First-principles data

tetragonal RuMo5 in P4/mmm, in the unit cell of Ta5Ru / LDA / D(E) averaged from about 0.2 eV below to about 0.2 eV above EF 1.130 states/eV per atom
tetragonal NiZr2La in P4/mmm / HSE06 / D(E) averaged from about 0.2 eV below to about 0.2 eV above EF 0.799 states/eV per atom / mean magnitude of the group velocity on the Fermi surface 3.593 10⁵ m/s
La2Cu3Ge in Pmm2 / OFR2 / D(E) averaged from about 0.2 eV below to about 0.2 eV above EF 0.583 states/eV per atom
orthorhombic ZrHf2N in Cmmm / r2SCAN+rVV10 / D(E) averaged from about 0.2 eV below to about 0.2 eV above EF 0.418 states/eV per atom / mean magnitude of the group velocity on the Fermi surface 4.292 10⁵ m/s
fluorite-type platinum dialuminide, under uniaxial strain of -1.2% in the [001] direction / HSE12s / D(E) averaged from about 0.2 eV below to about 0.2 eV above EF 0.337 states/eV per atom / mean magnitude of the group velocity on the Fermi surface 11.67 10⁵ m/s / E_strain 1.161 meV/atom / σ_uniaxial (tensile > 0) -1.722 GPa
tetragonal Mg2RuSc2 in I4/mmm / PBEsol / D(E) averaged from about 0.2 eV below to about 0.2 eV above EF 0.485 states/eV per atom / polycrystalline shear modulus in the Voigt-Reuss-Hill approximation 36.47 GPa / modulus of elasticity (Hill average) 91.91 GPa / elastic stiffness constant C11 163.2 GPa / elastic stiffness constant C12 25.30 GPa / elastic stiffness constant C13 45.61 GPa
MoIr7 in Fm-3m / HSEsol / D(E) averaged from about 0.2 eV below to about 0.2 eV above EF 0.567 states/eV per atom / polycrystalline shear modulus in the Voigt-Reuss-Hill approximation 278.5 GPa / modulus of elasticity (Hill average) 682.1 GPa / elastic stiffness constant C11 702.3 GPa / elastic stiffness constant C12 267.9 GPa / elastic stiffness constant C44 328.9 GPa
tetragonal Zn3NbTi2 in P4/mmm / r²SCAN / D(E) averaged from about 0.2 eV below to about 0.2 eV above EF 0.861 states/eV per atom / ħω_p (directional average) 4.549 eV / in-plane Drude plasma frequency 5.042 eV / Drude plasma frequency for light polarized along c 3.354 eV / mean ρ0 × λ over crystal directions 10.05 10⁻¹⁶ Ω m² / resistivity–mean free path product in the basal plane 7.851 10⁻¹⁶ Ω m²
orthorhombic Ga2RhMg3 in Immm / MS-PBEl / D(E) averaged from about 0.2 eV below to about 0.2 eV above EF 0.467 states/eV per atom
tetragonal Al3Co2Ru in P4/mmm / PBEsol / D(E) averaged from about 0.2 eV below to about 0.2 eV above EF 0.456 states/eV per atom / polycrystalline shear modulus in the Voigt-Reuss-Hill approximation 123.9 GPa / modulus of elasticity (Hill average) 308.1 GPa / elastic stiffness constant C11 331.5 GPa / elastic stiffness constant C12 129.3 GPa / elastic stiffness constant C13 131.4 GPa
monoclinic MoGeSi in C2/c / HSE06 / D(E) averaged from about 0.2 eV below to about 0.2 eV above EF 0.129 states/eV per atom
orthorhombic PdNb2 in Fmmm, (100) biaxial strain, ε = +1% / r²SCAN / D(E) averaged from about 0.2 eV below to about 0.2 eV above EF 0.703 states/eV per atom / mean magnitude of the group velocity on the Fermi surface 5.221 10⁵ m/s / E_strain 1.840 meV/atom / half-trace of the in-plane stress tensor (compression negative) 1.720 GPa
orthorhombic PtMn2B2 in Cmmm / LDA / D(E) averaged from about 0.2 eV below to about 0.2 eV above EF 0.785 states/eV per atom / degree of spin polarisation around EF -26.97 % / largest on-site spin moment 2.370 Bohr magnetons
trigonal PtTiSSe3 in P3m1 / r2SCAN+SOC / D(E) averaged from about 0.2 eV below to about 0.2 eV above EF 0.228 states/eV per atom
tetragonal GaAlNi2 in P4/mmm, in the unit cell of Pd2AlGa / r2SCAN+rVV10 / D(E) averaged from about 0.2 eV below to about 0.2 eV above EF 0.494 states/eV per atom / mean magnitude of the group velocity on the Fermi surface 6.195 10⁵ m/s / largest on-site spin moment 0.000 Bohr magnetons
FeB-type HfSi in Pnma, +2.25% shear strain between [010] and [100] / PBEsol / D(E) averaged from about 0.2 eV below to about 0.2 eV above EF 0.223 states/eV per atom / E_strain 4.141 meV/atom / shearing stress 3.537 GPa